{"formula": "tetragonal GaGeLaPd2", "sg": "P4/nmm", "xc": "DFT-r2SCAN", "Bader volume averaged over La sites [Å³]": 21.7, "Bader volume averaged over Pd sites [Å³]": 20.8, "Bader volume averaged over Ga sites [Å³]": 16.3, "Bader volume averaged over Ge sites [Å³]": 17.8}
{"formula": "orthorhombic Ge6Nb2Ta", "sg": "C222", "xc": "DFT-r2SCAN", "Bader volume averaged over Ta sites [Å³]": 15.0, "Bader volume averaged over Nb sites [Å³]": 14.5, "Bader volume averaged over Ge sites [Å³]": 16.8}
{"formula": "C18H14N2O3", "sg": "P-1", "xc": "r2SCAN+rVV10", "Bader volume averaged over C sites [Å³]": 9.5, "Bader volume averaged over H sites [Å³]": 6.1, "Bader volume averaged over O sites [Å³]": 16.5, "Bader volume averaged over N sites [Å³]": 13.8}
{"formula": "triclinic C18H13N3O", "sg": "P-1", "xc": "r2SCAN+rVV10", "Bader volume averaged over C sites [Å³]": 10.1, "Bader volume averaged over H sites [Å³]": 6.5, "Bader volume averaged over O sites [Å³]": 17.2, "Bader volume averaged over N sites [Å³]": 13.3}
{"formula": "Nb4AuC2Sb", "sg": "P-6m2", "xc": "DFT-r2SCAN", "Bader volume averaged over Nb sites [Å³]": 13.1, "Bader volume averaged over Au sites [Å³]": 23.9, "Bader volume averaged over C sites [Å³]": 11.7, "Bader volume averaged over Sb sites [Å³]": 23.8}
{"formula": "monoclinic Au8YZn2", "sg": "C2/m", "xc": "DFT-r2SCAN", "Bader volume averaged over Y sites [Å³]": 13.4, "Bader volume averaged over Au sites [Å³]": 19.8, "Bader volume averaged over Zn sites [Å³]": 11.3}
{"formula": "orthorhombic Cu5Y2Zn5", "sg": "Pmmm", "xc": "DFT-r2SCAN", "Bader volume averaged over Y sites [Å³]": 16.0, "Bader volume averaged over Cu sites [Å³]": 15.8, "Bader volume averaged over Zn sites [Å³]": 15.1}
{"formula": "rhombohedral Al12Eu2Mn5", "sg": "R-3m", "xc": "DFT-r2SCAN", "Bader volume averaged over Eu sites [Å³]": 19.9, "Bader volume averaged over Mn sites [Å³]": 17.4, "Bader volume averaged over Al sites [Å³]": 16.1}
{"formula": "monoclinic tantalum iridium telluride", "sg": "Cm", "xc": "r2SCAN+rVV10", "Bader volume averaged over Ir sites [Å³]": 19.4, "Bader volume averaged over Ta sites [Å³]": 14.7, "Bader volume averaged over Te sites [Å³]": 31.7}
{"formula": "Rb6SrBr8", "sg": "R-3", "xc": "r2SCAN+rVV10", "Bader volume averaged over Rb sites [Å³]": 28.4, "Bader volume averaged over Sr sites [Å³]": 19.1, "Bader volume averaged over Br sites [Å³]": 44.0}
{"formula": "orthorhombic Co3Ga4Y2", "sg": "Fmmm", "xc": "DFT-r2SCAN", "Bader volume averaged over Y sites [Å³]": 15.5, "Bader volume averaged over Co sites [Å³]": 15.1, "Bader volume averaged over Ga sites [Å³]": 18.5}
{"formula": "monoclinic BaS4Sn2Tl2", "sg": "C2/m", "xc": "r2SCAN+rVV10", "Bader volume averaged over Tl sites [Å³]": 32.1, "Bader volume averaged over Ba sites [Å³]": 26.7, "Bader volume averaged over Sn sites [Å³]": 23.2, "Bader volume averaged over S sites [Å³]": 31.5}
{"formula": "triclinic C9H8INO2S", "sg": "P-1", "xc": "r2SCAN+rVV10", "Bader volume averaged over C sites [Å³]": 9.1, "Bader volume averaged over H sites [Å³]": 6.8, "Bader volume averaged over O sites [Å³]": 15.4, "Bader volume averaged over N sites [Å³]": 22.1, "Bader volume averaged over S sites [Å³]": 23.0, "Bader volume averaged over I sites [Å³]": 42.5}
{"formula": "trigonal AuTa3V8", "sg": "P3m1", "xc": "DFT-r2SCAN", "Bader volume averaged over Ta sites [Å³]": 17.6, "Bader volume averaged over V sites [Å³]": 12.8, "Bader volume averaged over Au sites [Å³]": 22.7}
{"formula": "SnV4O12", "sg": "C2", "xc": "DFT-r2SCAN", "Bader volume averaged over Sn sites [Å³]": 9.8, "Bader volume averaged over V sites [Å³]": 7.5, "Bader volume averaged over O sites [Å³]": 17.1}
{"formula": "tetragonal AuPt2Sc", "sg": "I4/mmm", "xc": "DFT-r2SCAN", "Bader volume averaged over Sc sites [Å³]": 9.5, "Bader volume averaged over Pt sites [Å³]": 19.1, "Bader volume averaged over Au sites [Å³]": 18.3}
{"formula": "Ti4Se5S", "sg": "C2/m", "xc": "DFT-r2SCAN", "Bader volume averaged over Ti sites [Å³]": 9.9, "Bader volume averaged over Se sites [Å³]": 27.5, "Bader volume averaged over S sites [Å³]": 20.4}
{"formula": "triclinic Lu4O12Zr3", "sg": "P1", "xc": "DFT-r2SCAN", "Bader volume averaged over Lu sites [Å³]": 11.8, "Bader volume averaged over Zr sites [Å³]": 10.2, "Bader volume averaged over O sites [Å³]": 13.6}
{"formula": "PdPt14Al", "sg": "Amm2", "xc": "DFT-r2SCAN", "Bader volume averaged over Pd sites [Å³]": 14.5, "Bader volume averaged over Pt sites [Å³]": 15.9, "Bader volume averaged over Al sites [Å³]": 5.3}
{"formula": "La2RhAu3Ga4", "sg": "P-4m2", "xc": "DFT-r2SCAN", "Bader volume averaged over La sites [Å³]": 22.1, "Bader volume averaged over Rh sites [Å³]": 21.3, "Bader volume averaged over Au sites [Å³]": 25.2, "Bader volume averaged over Ga sites [Å³]": 15.5}
{"formula": "ScZnGe2", "sg": "I4/mmm", "xc": "DFT-r2SCAN", "Bader volume averaged over Sc sites [Å³]": 11.2, "Bader volume averaged over Zn sites [Å³]": 14.9, "Bader volume averaged over Ge sites [Å³]": 21.4}
{"formula": "hexagonal CuLaZn", "sg": "P-62m", "xc": "DFT-r2SCAN", "Bader volume averaged over La sites [Å³]": 23.1, "Bader volume averaged over Cu sites [Å³]": 19.9, "Bader volume averaged over Zn sites [Å³]": 19.7}
{"formula": "orthorhombic MnNiPtV", "sg": "Pmmm", "xc": "DFT-r2SCAN", "Bader volume averaged over V sites [Å³]": 10.0, "Bader volume averaged over Mn sites [Å³]": 10.9, "Bader volume averaged over Ni sites [Å³]": 12.3, "Bader volume averaged over Pt sites [Å³]": 19.4}
{"formula": "monoclinic Ag3LaSn2", "sg": "C2/m", "xc": "DFT-r2SCAN", "Bader volume averaged over La sites [Å³]": 23.5, "Bader volume averaged over Ag sites [Å³]": 21.2, "Bader volume averaged over Sn sites [Å³]": 25.9}
{"formula": "monoclinic K3La2S6Y", "sg": "C2/m", "xc": "r2SCAN+rVV10", "Bader volume averaged over K sites [Å³]": 21.2, "Bader volume averaged over La sites [Å³]": 21.3, "Bader volume averaged over Y sites [Å³]": 14.8, "Bader volume averaged over S sites [Å³]": 35.1}
{"formula": "rhombohedral FeMn2O24P6Ti3", "sg": "R3", "xc": "r2SCAN+U", "Bader volume averaged over Mn sites [Å³]": 11.5, "Bader volume averaged over Fe sites [Å³]": 9.2, "Bader volume averaged over Ti sites [Å³]": 6.8, "Bader volume averaged over P sites [Å³]": 2.8, "Bader volume averaged over O sites [Å³]": 15.5}
{"formula": "hexagonal AsCuMg", "sg": "P63mc", "xc": "DFT-r2SCAN", "Bader volume averaged over Mg sites [Å³]": 6.0, "Bader volume averaged over Cu sites [Å³]": 15.9, "Bader volume averaged over As sites [Å³]": 27.1}
{"formula": "orthorhombic In6Li2Na", "sg": "Immm", "xc": "DFT-r2SCAN", "Bader volume averaged over Na sites [Å³]": 9.9, "Bader volume averaged over Li sites [Å³]": 4.2, "Bader volume averaged over In sites [Å³]": 33.0}
{"formula": "cubic CoGaLiNb", "sg": "F-43m", "xc": "DFT-r2SCAN", "Bader volume averaged over Li sites [Å³]": 2.8, "Bader volume averaged over Nb sites [Å³]": 15.6, "Bader volume averaged over Co sites [Å³]": 16.0, "Bader volume averaged over Ga sites [Å³]": 16.6}
{"formula": "monoclinic FeSe5Zn4", "sg": "Cm", "xc": "DFT-r2SCAN", "Bader volume averaged over Zn sites [Å³]": 14.7, "Bader volume averaged over Fe sites [Å³]": 14.7, "Bader volume averaged over Se sites [Å³]": 30.8}
{"formula": "tetragonal CaO4Pt2", "sg": "P42/mmc", "xc": "DFT-r2SCAN", "Bader volume averaged over Ca sites [Å³]": 11.1, "Bader volume averaged over Pt sites [Å³]": 15.0, "Bader volume averaged over O sites [Å³]": 12.6}
{"formula": "monoclinic HfN4TaTi2", "sg": "P2/m", "xc": "DFT-r2SCAN", "Bader volume averaged over Hf sites [Å³]": 10.4, "Bader volume averaged over Ti sites [Å³]": 8.0, "Bader volume averaged over Ta sites [Å³]": 11.0, "Bader volume averaged over N sites [Å³]": 11.3}